DFT results

At the r²SCAN level, Y5Ru2O12 (space group C2/m) (T = 300 K) shows a cubic forces at classical thermal displacements percent of harmonic of 14, a four phonon percent of heat carrying phonons scattering of 3 and a tunnelling percent of conductivity of 5.
According to r²SCAN, Y2ZrO5 (space group Pnma) (T = 600 K) has a cubic forces at classical thermal displacements percent of harmonic of 16, a four phonon percent of heat carrying phonons scattering of 8 and a tunnelling percent of conductivity of 25.
At the r2SCAN+rVV10 level, MgBeSn2As4 (space group I-4) (at 300 K) shows a cubic forces at classical thermal displacements percent of harmonic of 17, a four phonon percent of heat carrying phonons scattering of 9 and a tunnelling percent of conductivity of 0.00.
At the r2SCAN+U level, MgV5O12 (space group P1) (T = 300 K) shows a cubic forces at classical thermal displacements percent of harmonic of 17, a four phonon percent of heat carrying phonons scattering of 29 and a tunnelling percent of conductivity of 25.
At the r²SCAN level, gadolinium indate (GdInO3) (space group P63cm) (T = 300 K) shows a cubic forces at classical thermal displacements percent of harmonic of 16, a four phonon percent of heat carrying phonons scattering of 3 and a tunnelling percent of conductivity of 4.
According to r²SCAN, AgAsSeO6 (space group P312) (at 600 K) has a cubic forces at classical thermal displacements percent of harmonic of 16, a four phonon percent of heat carrying phonons scattering of 16 and a tunnelling percent of conductivity of 12.
At the r²SCAN level, MgAl2TeO6 (space group C2/c) (T = 600 K) shows a cubic forces at classical thermal displacements percent of harmonic of 20, a four phonon percent of heat carrying phonons scattering of 8 and a tunnelling percent of conductivity of 15.
According to r2SCAN+U, Mg2Co3O8 (space group P63mc) (T = 300 K) has a cubic forces at classical thermal displacements percent of harmonic of 13, a four phonon percent of heat carrying phonons scattering of 2 and a tunnelling percent of conductivity of 2.